formula & symmetry & case & functional & result \\
\hline
SnGe₃SeTe₃ & No. 160 & neutral Te-site vacancy (V_Te) (next to 6 Ge), 32 atoms per supercell, pure elements as reference & PET-OMat-S (machine-learned potential) & energy of formation 1.98 eV \\
Ga₂SSeTe(010) slab & No. 9 & 10.3 Å thick & r²SCAN & E_vac − E_VBM 5.47 eV \\
CsRhSe2 & P-3m1 & - & rev-vdW-DF2 & calculated minimum direct band gap 1.011 eV \\
ZrSe₂Br₂ & No. 2 & - & HSEsol & calculated energy band gap 2.02 eV \\